Computed values

Crystal & Symmetry & Case & Method & Remark & Result \\
\hline
La2ZnSi & No. 11 & neutral C interstitial, pure-element reservoirs, 32-atom supercell & r2SCAN+rVV10 & - & energy of formation 0.5 eV \\
CdBi2PbO6 & R3 & F substituting for O (site 1 of 2), 1 in 24 & WC & doubtful: it includes the strain energy of another functional's geometry & substitution energy E_sub -0.3 eV \\
FeIr2(100) & No. 12 & 14.0 Å thick & PBEsol & not the ground state & WF 5.2 eV \\
Mg4SbAsN & No. 63 & - & PET-OMAD-S (machine-learned potential) & - & ΔEf -0.6 eV/atom \\
Fe4Pt4Ni(100) & No. 139 & 8.1 Å thick & LDA & - & WF 4.9 eV \\
Sc3In2Al3N8 & No. 10 & - & DD-r2SCANH & - & theoretical largest spacing between adjacent energy levels near the Fermi level 2.891 eV; theoretical E_gap (HOMO-LUMO) 2.891 eV \\
Nb4Au(001) & No. 12 & 10.8 Å thick & r2SCAN & - & density of states within about 0.2 eV of the Fermi energy 1.008 states/eV per atom \\
NaCa2AgBr6 & R3 & Lu substituting for Ca (site 1 of 2), 1 in 6 & r2SCAN & - & unit-cell parameter a 7.373 Å; c 19.46 Å; average distance from the dopant site to its 6 nearest neighbors 2.753 Å; ΔV_atom/V_atom 0.355 % \\
SrHg3 & P63/mmc & (0001) surface, 5.1 Å film & r2SCAN & - & mean NN distance 3.243 Å; geometric slab thickness excluding atomic radii 2.826 Å; shortest interatomic distance d_min 3.218 Å \\
La3NiAl5 & No. 189 & - & HISS+SOC & - & density of states within about 0.4 eV of the Fermi energy 0.399 states/eV per atom \\
PbHfO3 & P21/m & (010) surface, 10.3 Å film & LAK & - & valence band maximum below the vacuum level 5.3 eV \\
CsHgBrI2(010) & No. 11 & 6.7 Å thick & v2-sregTM & - & theoretical band-gap energy 2.9 eV \\
La5Ge2Te & Fmmm & Sn substituting for Ge (site 2 of 2), 1 in 8 & MACE-MPA-0 (machine-learned potential) & - & substitution energy E_sub 0.3 eV \\
Mo3Se2S2Te2 & No. 8 & - & rVV10 & - & hole conductivity effective mass (directional harmonic mean) 1.019 m_0; G_VRH 30.30 GPa; Hill-averaged Young's modulus 75.18 GPa; maximum phonon frequency at Γ (simulation cell) 382.2 cm⁻¹; enthalpy of mixing ΔH_mix from the Cm end members Mo3S4Te2 and Mo3Se4Te2 7.101 meV atom⁻¹; Poisson's ratio (Voigt–Reuss–Hill average) 0.241 \\
HfZr12Al3 & No. 123 & - & vdW-DF3-opt2 & - & density of states within about 0.4 eV of the Fermi energy 1.102 states/eV per atom \\
CuTeSe(001) & No. 198 & 6.3 Å thick & LDA & - & WF 5.3 eV \\